DFT results

Calculations on the N_{O}–Zn_{Sn} center in tetragonal rutile SnO2 (charge -2, spin 1/2, about C2v symmetry, nucleus: Sn with 6 O at 2.02 to 2.07 Å, 4.72 Å from the atom with the most spin) with HSE (remark: the isotropic part lacks core polarization) yield a smallest-magnitude principal value of the ¹¹⁹Sn hyperfine tensor of 40.6 MHz, a principal ¹¹⁹Sn hyperfine coupling constant of intermediate magnitude of 40.8 MHz and an A(¹¹⁹Sn) principal value (largest in magnitude) of 43.2 MHz.

Calculations on the N_{O}–Sn_{Hf} center in monoclinic HfO2 (charge +2, spin 1/2, on the O site with 3 Hf at a mean 2.08 Å, about C1 symmetry, nucleus: Sn with 6 O at 2.01 to 2.21 Å, part of the defect, 3.15 Å from the atom with the most spin) with HSE (remark: the isotropic part lacks core polarization) yield a smallest-magnitude principal value of the ¹¹⁹Sn hyperfine tensor of 0.11 MHz, a principal ¹¹⁹Sn hyperfine coupling constant of intermediate magnitude of -0.11 MHz and an A(¹¹⁹Sn) principal value (largest in magnitude) of -2.57 MHz.